Calculated properties

Within rev-vdW-DF2//r2SCAN+rVV10, bis(ethylcyclopentadienyl)ruthenium adsorbed on a full inhibitor layer of trimethoxy(propyl)silane (bound by Si(nPr)(OMe)3 → SiC6H15O3* + ½ H2; 1.9 per nm²) on bare Ru(0001) (1.57 nm² cell) (remark: not checked against measurements) is found to have a molecular E_ads, negative for exothermic adsorption of -0.75 eV. Tetrakis(dimethylamido)hafnium adsorbed on a full inhibitor layer of hexamethyldisilazane (bound by SiMe3(NHSiMe3) + H* → SiC3H9* + SiC3H11N; 2.5 per nm²) on non-crystalline HfO2 with 6.7 surface OH groups per square nanometer (1.19 nm² cell) was studied in rev-vdW-DF2//r2SCAN+rVV10 (remark: not checked against measurements; one patch of a glass that a learned potential made), where its molecular E_ads, negative for exothermic adsorption equals -0.69 eV. Within optB88-vdW//r2SCAN+rVV10, Mo(CO)6 adsorbed on a full inhibitor layer of (dimethylamino)trimethylsilane (bound by SiMe3(NMe2) → SiC5H14N* + ½ H2; 2.0 per nm²) on bare Mo(110) surface (1.54 nm² cell) (remark: not checked against measurements; it binds more strongly between the inhibitors; its electronic state is in doubt) is found to have a molecular E_ads, negative for exothermic adsorption of -0.43 eV. Within optB88-vdW//r2SCAN+rVV10, HfCl4 adsorbed on a full inhibitor layer of thiophene (bound by thiophene → C4H4S*; 2.7 per nm²), less one molecule per cell, on bare W(110) (1.48 nm² cell) (remark: not checked against measurements) is found to have a molecular E_ads, negative for exothermic adsorption of -2.29 eV. Within r2SCAN+rVV10, (cyclopentadienyl)tris(dimethylamido)hafnium adsorbed on a full inhibitor layer of diethyl sulfide (bound by Et2S → C4H9S* + ½ H2; 2.7 per nm²) on bare Cu(111) (1.48 nm² cell) (remark: not checked against measurements) is found to have a molecular E_ads, negative for exothermic adsorption of -0.74 eV. Within rev-vdW-DF2//r2SCAN+rVV10, tetrakis(dimethylamido)hafnium adsorbed on a full inhibitor layer of hexafluoroacetylacetone (enol) (bound by Hhfac + NH2* → C5HO2F6* + NH3; 1.7 per nm²), less one molecule per cell, on amorphous Si3N4, surface groups: 4.3 NH2/nm² + 4.3 NH/nm² (1.16 nm² cell) (remark: not checked against measurements; one patch of a glass that a learned potential made; the slab has a lower form) is found to have a molecular E_ads, negative for exothermic adsorption of -0.90 eV. Within HSE06-D3(BJ)//r2SCAN+rVV10, tricarbonyl(trimethylenemethane)ruthenium adsorbed on a full inhibitor layer of (dimethylamino)trimethylsilane (bound by SiMe3(NMe2) + H* → SiC3H9* + C2H7N; 2.5 per nm²) on amorphous Si2N2O surface terminated with 1.7 NH2, 3.4 OH and 3.4 NH groups per nm² (1.18 nm² cell) (remark: not checked against measurements; one patch of a glass that a learned potential made; the slab has a lower form) is found to have a molecular E_ads, negative for exothermic adsorption of -0.46 eV. CF3C2H4SH adsorbed on methylated amorphous SiO2 (a model of SiOCH), with 2.8 Si-CH3 and 1.4 OH per nm² (1.45 nm² cell) was studied in r2SCAN+rVV10 (remark: not checked against measurements; one patch of a glass that a learned potential made; the slab may have a lower form), where its molecular E_ads, negative for exothermic adsorption equals -0.74 eV. Bis(ethylcyclopentadienyl)ruthenium adsorbed on a full inhibitor layer of isopropanol (bound by iPrOH → C3H7O* + ½ H2; 5.0 per nm²) on bare TiN(100) (1.78 nm² cell) was studied in rev-vdW-DF2//r2SCAN+rVV10 (remark: not checked against measurements; its electronic state is in doubt), where its molecular E_ads, negative for exothermic adsorption equals -0.51 eV. Within r2SCAN+rVV10, HfCl4 adsorbed on a full inhibitor layer of aniline (bound by aniline → C6H6N* + ½ H2; 2.0 per nm²), less one molecule per cell, on bare Co(0001) surface (1.47 nm² cell) (remark: not checked against measurements) is found to have a molecular E_ads, negative for exothermic adsorption of -2.54 eV. Dicarbonyl(methylcyclopentadienyl)(nitrosyl)molybdenum adsorbed on bare Pt(111) surface (1.07 nm² cell) was studied in optB88-vdW//r2SCAN+rVV10 (remark: not checked against measurements; its electronic state is in doubt), where its molecular E_ads, negative for exothermic adsorption equals -2.74 eV. Tetrakis(dimethylamido)hafnium adsorbed on a full inhibitor layer of aniline (bound by aniline + OH* → C6H6N* + H2O; 2.7 per nm²), less one molecule per cell, on amorphous MoO3 with 4.1 × 10¹⁴ OH/cm² (model of Mo native oxide) (1.46 nm² cell) was studied in optB88-vdW//r2SCAN+rVV10 (remark: not checked against measurements; one patch of a glass that a learned potential made), where its molecular E_ads, negative for exothermic adsorption equals -1.94 eV. Tricarbonyl(1,3-cyclohexadiene)ruthenium adsorbed on non-crystalline Al2O3 with 7.2 surface OH groups per square nanometer (1.11 nm² cell) was studied in r2SCAN+rVV10 (remark: not checked against measurements; one patch of a glass that a learned potential made; the slab has a lower form), where its molecular E_ads, negative for exothermic adsorption equals -0.94 eV. Bis(ethylcyclopentadienyl)ruthenium adsorbed on a full inhibitor layer of pyridine (bound by pyridine + H* → C5H6N*; 1.4 per nm²) on non-crystalline TiO2 with 4.1 surface OH groups per square nanometer (1.46 nm² cell) was studied in HSE06-D3(BJ)//r2SCAN+rVV10 (remark: not checked against measurements; one patch of a glass that a learned potential made; the reference layer relaxed to a lower form), where its molecular E_ads, negative for exothermic adsorption equals -1.13 eV. Tricarbonyl(1,3-cyclohexadiene)ruthenium adsorbed on H-passivated Si(100)-2×1 with each dimer atom bonded to one H (1.18 nm² cell) was studied in r2SCAN+rVV10 (remark: not checked against measurements), where its molecular E_ads, negative for exothermic adsorption equals -0.48 eV. Butanal adsorbed on hydroxylated (-111) surface of monoclinic ZrO2, with 4.5 bridging OH groups per nm² (1.33 nm² cell) was studied in ωB97M-V//r2SCAN+rVV10 (remark: not checked against measurements; includes a rearrangement of the surface), where its molecular E_ads, negative for exothermic adsorption equals -1.23 eV. Within optB88-vdW//r2SCAN+rVV10, SiCl4 adsorbed on bare Ge(100) in the p(2×2) buckled-dimer reconstruction (1.28 nm² cell) (remark: not checked against measurements) is found to have a molecular E_ads, negative for exothermic adsorption of -0.52 eV.